## α-alumina, vacant aluminum site complexed with a hydrogen interstitial, in its lowest form at each charge
DD-r2SCAN results
remark: not checked against measurements
defect relaxation volume in charge state -2 at E_F = E_VBM: 4.2 Å3
relaxation volume of the defect with charge -2, electron chemical potential at the CBM: -11.9 Å3
change in formation energy per unit tensile biaxial strain in the (001) plane for charge state -2 with the Fermi level at the valence band maximum: -241 meV/%
dE_f/dε for uniaxial stress ∥ [100] (ε > 0 in tension, q = -2, E_F = E_VBM, min. over orientations): -104 meV/%
formation energy change per unit tensile strain under [100] uniaxial stress, highest value over orientations, q = -2, E_F at the valence band maximum: -56 meV/%

## In-As scission by HOAc (aqueous, InAs modeled as the cluster In(OH)2(H2O)-AsH2), 3 further explicit waters, etchant at 1 mol/L, a path on which the metal first binds the new group
PBE0-D3(BJ)/SMD//B3LYP-D4 results
remark: this method missed its lab check; the vibrations don't confirm a saddle; includes the metal's uptake of water; the metal may hold too few waters
ΔG(TS4) vs. separated reactants (In–As cleavage, 25 °C): 29.2 kJ/mol

## gas-phase reaction PtMe2(tmeda) → PtMe(tmeda) + Me, tmeda: tetramethylethylenediamine
a collision-limit estimate on PBE0-D3(BJ) results
remark: not checked against measurements
common logarithm of an upper bound on the high-pressure-limit rate constant in s⁻¹ at 200 °C: -14.2
common logarithm of an upper bound on the high-pressure-limit rate constant in s⁻¹ at 300 °C: -8.4
common logarithm of an upper bound on the high-pressure-limit rate constant in s⁻¹ at 400 °C: -4.3

## pair of neutral Zn and Y atoms in vacuum, lowest electronic state found, spin-unrestricted
scalar-relativistic r2SCAN results
⟨S²⟩ at 0.25 Å: 3.75
⟨S²⟩ at 0.3 Å: 0.75
⟨S²⟩ at 0.35 Å: 0.75
⟨S²⟩ at 0.4 Å: 0.75
⟨S²⟩ at 0.45 Å: 0.76
⟨S²⟩ at 0.5 Å: 0.76

## gas-phase reaction AsMe2Et → AsMe2 + Et
CCSD(T)//PBE0-D3(BJ) results
bond strength as the dissociation enthalpy at T = 298 K: 263.0 kJ/mol

## gas-phase reaction Cr(CO)5(py) → Cr(CO)5 + pyridine, py: pyridine
a collision-limit estimate on ωB97M-V//PBE0-D3(BJ) results
remark: not checked against measurements
common logarithm of an upper bound on the high-pressure-limit rate constant in s⁻¹ at 200 °C: 4.8
common logarithm of an upper bound on the high-pressure-limit rate constant in s⁻¹ at 300 °C: 7.3
common logarithm of an upper bound on the high-pressure-limit rate constant in s⁻¹ at 400 °C: 9.1

## Al3Sc [Pm-3m], free-standing 1.89 nm thick (111) film, 8 atomic layers, with 3.5 F atoms/nm² adsorbed in an ordered layer on the top face, 300 K, current along [1-21]
r2SCAN results
remark: not checked against measurements
width-normalised Sharvin conductance G_Sh/W: 7.72 G₀/nm
conductance per unit cross-section in the ballistic limit: 0.317 ×10¹⁵ S/m²
per-area ballistic conductance ratio (G/A)/(G/A)_bulk: 0.564
conductivity relative to bulk at the same constant relaxation time: 0.299
ballistic conductance normalised by that of the bare film for the same transport direction: 0.838

## CH3C(O)CHC(CH2)O adsorbed on Rh(111) with an B precoverage of 23.5 nm⁻², 1.57 nm² cell
rev-vdW-DF2 results
remark: this method missed its lab check on clean surfaces; the surface itself rearranges; the layer has a lower arrangement that the search missed; the search may have missed a lower arrangement of the layer
ΔE_form with CH4, H2O and H2 gases as the energy reference: 2.29 eV

## CH2NH adsorbate on Cu(111)
rev-vdW-DF2 results
remark: this method missed its lab check
surface binding energy of the adsorbate, E_b (negative if bound): -0.75 eV
ΔE_form with CH4, NH3 and H2 gases as the energy reference: 1.66 eV

## electron-attachment-induced CF3 loss from gas-phase Mg(CF3)2 giving Mg(CF3)⁻
B2GP-PLYP-D3(BJ)//ωB97X-D3(BJ) results
remark: not checked against measurements
0 K thermochemical threshold energy: 1.18 eV

## the reaction Ni(CH3CH(CH2)CH3)Cl* → Ni(CH3C(CH2)CH3)Cl* + H* on Al/Ni-terminated NiAl(110)
RPBE//rev-vdW-DF2 results
remark: the barrier may be too low, as DFT didn't follow the whole path
E_a from the adsorbed reactant: 0.51 eV

## formation of CuH(SiH3)Cl from CuCl and SiH4 by gas-phase oxidative addition
CCSD(T)//ωB97X-D3(BJ) results
remark: the same calculation in ωB97M-V missed its lab check on transition metals' reaction enthalpies; a large T1 diagnostic; a species has a lower, rearranged form; a species is a high-lying triplet, not what would really form
ΔH of reaction at 298 K: 209.7 kJ/mol

## bare Ru(0001), ordered monolayer of the carboxylic acid C3H6O2 (R-COOH → RCOO* + ½ H2, R = ethyl), 3.97 molecules per nm², 1 per cell
r2SCAN+rVV10 on rev-vdW-DF2 geometries results
remark: this kind of calculation missed its lab check; such changes were mostly too negative
Φ_coated − Φ_uncoated: -1.68 eV

## wurtzite GaN doped with 50% Sc on the cation sites, (0001) film at +1% biaxial strain, one quasi-random Ga24Sc24N48 cell
r2SCAN results
remark: not checked against measurements
low-frequency dielectric constant for E ⊥ c, clamped cell: 11.38
static dielectric tensor component ε_33 at fixed strain: 16.75

## Cu2O(100) with 5.6 bridging OH per nm² (a model of copper's native oxide), full inhibitor layer of (dimethylamino)trimethylsilane (bound by SiMe3(NMe2) + H* → SiC3H9* + C2H7N), 1.43 nm² cell, 2.8 molecules per nm²
r2SCAN+rVV10 results
⟨d(Si–O)⟩ for bonds to the surface: 1.66 Å
mean Bader charge summed over the atoms of a molecule's largest adsorbed fragment: 0.82 e
change in the cell's dipole moment from the uninhibited surface (positive if its positive end points outward): 0.26 e Å

## amorphous In-Ga-Zn oxide (In:Ga:Zn = 1:3:2), In atom (bonded to 5 O; 3.42 Å from the defect) at an O vacancy (charge 0; the missing O was bonded to 1 In, 1 Ga and 1 Zn; nearest metals Ga at 1.4 Å, Zn at 1.6 Å, In at 2.4 Å, Ga at 3.1 Å and In at 3.4 Å)
HSE06 on r2SCAN geometries results
remark: such values missed their lab check, which had only other elements; a learned potential made the glass
¹¹⁵In nuclear quadrupole coupling constant (C_Q): -283 MHz

## silicon dangling bond with two silicon back bonds and one oxygen back bond near the interface of lanthanum-doped HfO2 on SiO2/Si(001), 0.4 Å into the Si from interface 4, the lower (001) face of Si against SiO2, total charge 0, reaction: Si• + H2 → Si-H + H
r2SCAN + transition-state theory with a kT/h prefactor results
remark: one path at one site in one model; the released atom ends up bonded, not free; the same calculation in HSE06 missed its lab check
log10 of the ZPE-corrected forward rate constant in s⁻¹ at 125 °C: 1.2
log10 of the ZPE-corrected forward rate constant in s⁻¹ at 400 °C: 6.2
decadic logarithm of the ZPVE-corrected rate constant of the reverse reaction in s⁻¹ at 125 °C: -3.8
decadic logarithm of the ZPVE-corrected rate constant of the reverse reaction in s⁻¹ at 400 °C: 3.3

## bare Pnma-NiSi(010) (shortest cell edge along b), F atom (bonded to Si of the surface) of reacted hexafluorobutadiene (split into C4F5 (on Ni and Si) and F (on Si)), coverage 0.89 per nm²
RPBE ΔSCF on r2SCAN+rVV10 geometries results
remark: its lab check passed, but had no case like this; the thin slab distorts; the surface is metastable, as it has a lower form; other products may be lower
F 1s core-level binding energy relative to E_F (calibrated against one experimental peak): 684.91 eV

## amorphous oxide of In and Ga in the atomic ratio 1:1, O atom (neighbours Ga at 1.87 Å (which has 4 O), In at 2.15 Å (6 O), In at 2.19 Å (6 O); 3.26 Å from the defect) at an O vacancy (charge +2; the missing O was bonded to 1 In and 2 Ga; nearest metals Ga at 1.8 Å, In at 2.3 Å, Ga at 2.7 Å, Ga at 2.8 Å and In at 3.2 Å), 1 eV broadening, energy scale calibrated to ZnO's measured peak
LAK with a full core hole on r2SCAN geometries results
remark: such values missed their lab check; a learned potential made the glass; includes a lasting rearrangement of the glass
rising-edge energy at 0.25 Mb in the O K-edge absorption spectrum: 531.34 eV
centre of gravity of the oxygen K-edge X-ray absorption spectrum over 528–548 eV: 538.60 eV
X-ray absorption peak energy E_p (O K edge, 1st of 3 peaks): 533.4 eV
O K-edge absorption peak energy (2nd of 3 peaks): 538.2 eV
energy of the 3rd of 3 peaks in the O K-edge XAS spectrum: 547.5 eV

## amorphous In-Ga-Zn oxide (In:Ga:Zn = 10:1:1), O atom (bonded to 4 In; 2.91 Å from the defect) at interstitial H (charge +1; as a hydroxyl; nearest metals In at 2.5 Å, In at 2.7 Å, Ga at 2.7 Å, In at 2.8 Å and In at 2.9 Å)
r2SCAN results
remark: not checked against measurements; a learned potential made the glass; includes a lasting rearrangement of the glass; without the cell's charged background, about 0.2 eV higher per unit of positive charge; with the core hole its sign may differ
O 1s BE shift (initial state only) vs. mean O BE of the defect-free film: 0.51 eV
initial-state O 1s core-level shift (CLS) from the same atom's binding energy in the pristine structure: 0.29 eV

## the reaction SiCl2F2* → SiClF2* + Cl* on Si-terminated TaSi2(10-12)
rev-vdW-DF2 results
remark: this method missed its lab check
E_a from the adsorbed reactant: 0.65 eV
E_TS relative to the gas-phase reactant: 0.32 eV

## layered hexagonal phase of AlN containing zinc at 4.17% and vanadium at 2.08% of the cation sites, constrained to stay flat, stress-free, one quasi-random Al45Zn2VN48 cell
PBEsol results
remark: not checked against measurements
unit-cell parameter a: 3.304 Å
unit-cell parameter c: 4.174 Å

## the reaction MoCl4(g) + CH3OH(g) → Mo(s) + CO(g) + 4 HCl(g)
rev-vdW-DF2 results
remark: this method missed its lab check, putting depositions too far uphill
ΔE_elec of reaction: 2.04 eV
ΔG_rxn (200 °C, each gas at 1 bar): -0.15 eV
ΔG_rxn (300 °C, each gas at 1 bar): -0.52 eV
ΔG_rxn (400 °C, each gas at 1 bar): -0.89 eV

## otherwise H-covered 4H-SiC(0001), reaction SiCl3CH3(g) → SiCl2CH3* + Cl* (dissociative adsorption) at two neighbouring top atoms (bare Si and bare Si), 0.98 nm² cell
rev-vdW-DF2//r2SCAN+rVV10 results
remark: not checked against measurements; its electronic state is in doubt
E_rxn (product vs. separated reactants): -2.64 eV